DFT results

crystal; symmetry; case; method; remark; specific surface energy [J/m^2]
wurtzite CuCl(101̄0) slab; -; 10.0 Å thick film; GGA-PBE; -; -0.13
Al₂NP(112̄0) slab; #156; 6.9 Å thick film; PW91; doubtful: it includes the strain energy of another functional's geometry; 0.44
B1 MgSe(001) slab; -; 8.2 Å thick film; r²SCAN; -; 0.42
BaMnGe(100) slab; #129; 5.9 Å thick film; SevenNet-l3i5 (machine-learned potential); -; 0.44
HfTiNbN₃(110) slab; #107; 6.6 Å thick film; PET-OMat-S (machine-learned potential); -; 1.08
ordered Hg₀.₅Zn₀.₅O(112̄0) slab; #156; 10.0 Å thick film; PBE+D3; doubtful: it includes the strain energy of another functional's geometry; 0.88
ordered PdGe₀.₅Si₀.₅(100) slab; #31; 5.2 Å thick film; PET-OMAD-S (machine-learned potential); -; 1.36
wurtzite BeSe(112̄0) slab; -; 3.7 Å thick film; GGA-PBE; -; 0.33
SnSe₂(101̄1) slab; #180; 10.1 Å thick film; PBE+D3; doubtful: it includes the strain energy of another functional's geometry; 0.03
rock-salt ScN; Fm-3m; (110) surface, 6.4 Å film; GGA-PBE; -; 2.47
InBeN; Cmce; (001) surface, 5.0 Å film; r²SCAN; doubtful: it includes the strain energy of another functional's geometry; 1.40
MoNi(101) slab; #123; 12.8 Å thick film; SevenNet-0 (machine-learned potential); -; 2.23
HfSnO₄(001) slab; #13; 5.3 Å thick film; MACE-MPA-0 (machine-learned potential); -; 1.19
ordered Ta₀.₇₅Nb₀.₂₅C(010) slab; #12; 7.9 Å thick film; GGA-PBEsol; -; 3.65
IrPtGeSi; Pmn21; (100) surface, 7.2 Å film; vdW-DF2; doubtful: it includes the strain energy of another functional's geometry; 1.22
GaAl4P5; I-4; (100) surface, 13.0 Å film; PET-OMat-S (machine-learned potential); -; 1.45
TaW(100) slab; #65; 11.3 Å thick film; MACE-MPA-0 (machine-learned potential); -; 3.27
scheelite-type ZrSiO₄(001) slab; -; 5.3 Å thick film; RPBE; doubtful: it includes the strain energy of another functional's geometry; 0.74
NiCu₄(001) slab; #12; 5.4 Å thick film; PET-OMat-S (machine-learned potential); -; 1.68
LiTi2O4; Imm2; (010) surface, 6.0 Å film; MACE-MPA-0 (machine-learned potential); -; 0.60
Al₂B₂As₃Sb(010) slab; #8; 9.3 Å thick film; PBEsol+D3(BJ); doubtful: it includes the strain energy of another functional's geometry; 1.00
LuF3; P-3c1; (0001) surface, 10.3 Å film; PET-MAD-S 1.6+D3(BJ) (machine-learned potential); -; 0.77
Pt2GeSi; P21/m; (010) surface, 5.5 Å film; PET-OMat-S (machine-learned potential); -; 1.16
ordered In₀.₅Al₀.₅As₀.₅Sb₀.₅(112̄0) slab; #160; 4.4 Å thick film; GGA-PBEsol; doubtful: it includes the strain energy of another functional's geometry; 0.48